Simulation summary

| Crystal | System | Theory | Remark | Result |
|---|---|---|---|---|
| the reaction cyclo[C(CH2CH2)CHCHCHCH]* → cyclo[C(CHCH2)CHCHCHCH]* + H* on Mo(110) | - | rev-vdW-DF2 | - | C-H separation at the saddle point for the dissociating bond 1.43 Å; transition-state imaginary-mode wavenumber with immobile slab atoms, sign dropped 843 cm⁻¹; Bader charge on the adsorbate in the transition state (net) -1.54 e; ZPE correction to Ea,fwd -0.16 eV |
| amorphous Ga-Zn oxide (Ga:Zn = 5:1) | Ga atom (bonded to 5 O at 1.89 to 2.16 Å), defect-free, quenched sample 2 | HSE06 on r²SCAN geometries | such values missed their lab check; a learned potential made the glass | ⁷¹Ga quadrupolar coupling constant C_Q -12.2 MHz |